DFT results

At the harmonic transition-state theory on r2SCAN+rVV10//rev-vdW-DF2 level, the splitting of surface-bound SiH4 into adsorbed SiH3 and one hydrogen adatom on the silicon-terminated (112) face of tetragonal MoSi2 precovered with 14.5 fluorine atoms per square nanometer (slab cell with a surface area of 1.24 nm²) (remark: the same calculation in rev-vdW-DF2 missed its lab check on clean surfaces' barriers; the surface itself rearranges; the layer has a lower arrangement that the search missed; the barrier may be too high, as the path starts above the reactants' lowest state; the saddle has no imaginary mode on a rigid slab; the layer rearranges into a higher form than its reference, and a lower one may exist; may include a further rebuilding of the surface) shows a log10 of the forward rate coefficient in s⁻¹ at 200 °C of -1.4, a log10 of the forward rate coefficient in s⁻¹ at 300 °C of 0.7 and a log10 of the forward rate coefficient in s⁻¹ at 400 °C of 2.2. At the RPBE//rev-vdW-DF2 level, the elementary step CHCHC(O)CHC* + * → CCHC(O)CHC* + H* on Ru(0001) (remark: not checked against measurements) shows a reaction energy E_rxn, non-interacting separate adsorbates of -0.27 eV. According to r2SCAN, the Ni adatom on the Al/Ni-terminated (211) surface of CsCl-type NiAl (bulk-truncated surface) (remark: not checked against measurements; its lowest form is Ni on Al's site plus Al adatom; uses lower magnetic states in which it wasn't relaxed) has a hop-rate prefactor across [01-1] (Vineyard, harmonic approximation) of 4.0 THz and a magnitude of the imaginary frequency at the saddle point, across [01-1] of 2.8 THz. According to ωB97M-V//ωB97X-D3(BJ), the formation of the OsF3⁺/O⁻ ion pair in electron collisions with free OsOF3 molecules (remark: not checked against measurements; unsure, as CCSD(T) disagrees) has a thermochemical threshold Eth(0 K) of 13.38 eV.